Calculated properties

- zinc metatitanate in Pna21, #33: PET-OMat-S+D3(BJ) (machine-learned potential) (remark: without LO-TO splitting) highest Γ-point phonon frequency 758 cm-1
- ordered Hf0.5Ti0.5O2 in P21212, #18, -1% (001) biaxial strain: PBE V/N 11 Å³ per atom
- Ge2As2STe4 in Cm, #8: PET-OMAD-S (machine-learned potential) V/N 26 Å³ per atom
- Zr3Mn3Bi2 in R32, #155, ferromagnetic: PBE formation energy 0.1 eV atom⁻¹
- MnSb2F12, sheet, uniaxially strained in-plane by -0.75%, normal to a shortest lattice vector: r²SCAN ionisation energy 8.5 eV
- Sr2HfSnO6 in Fm-3m: LDA calculated minimum direct energy gap 3.870 eV
- In2GaAl3As6 in P3m1, #156: r²SCAN Debye characteristic temperature from elastic data 323.7 K
- ordered GeS0.5Se0.5 in P4/mmm, #123: PBEsol (remark: without LO-TO splitting) highest Γ-point phonon frequency 125 cm-1